Simulation summary

tungsten disulfide, two-dimensional crystal
functional: PBE
remark: doubtful
work function: 5.64 eV

MoReS₄, two-dimensional crystal, -0.5% in-plane uniaxial strain perpendicular to the shortest lattice vector
functional: MS2
work function: 4.60 eV

cupric oxide, two-dimensional crystal
functional: PBE+SOC
work function: 4.82 eV

TiSnS2Se2, sheet
functional: LDA
remark: doubtful
work function: 5.99 eV

MoPtS₄, two-dimensional crystal
functional: revPBE
work function: 5.07 eV

Ta₂PdSe₆, two-dimensional crystal
functional: PBEsol
work function: 5.14 eV

MoReSe₄, two-dimensional crystal
functional: PBE
work function: 4.30 eV

MoReS₂Se₂, two-dimensional crystal, uniaxial strain of +4.5% in the sheet plane, transverse to the shortest primitive vector, no Poisson relaxation
functional: rSCAN
remark: doubtful
work function: 5.06 eV